Formula  System  Method  Remark  Hf–O bond length [Å]  Hf-N bond length (min) [Å]  Distance from Hf to its farthest bonded N neighbor [Å]  Vertical position with respect to the top non-H surface atom prior to adsorption [Å]
α-cristobalite SiO2(101) slab with single (Q3) silanols at a coverage of 4.9 nm⁻²  Hf atom (in C6H19GaHfN3O2; bonded to O and 3 N) of the adsorbed product of the step Ga-O-H* + Hf(NMe2)4 → Ga-O-Hf(NMe2)3* + HNMe2 (earlier: GaMe3 binds at O-H and loses Me as CH4, then H2O replaces the grafted group's Me with OH, releasing CH4 (twice)), θ = 0.61 nm⁻²  r2SCAN+rVV10  the product may have lower forms  1.92  2.00  2.12  2.7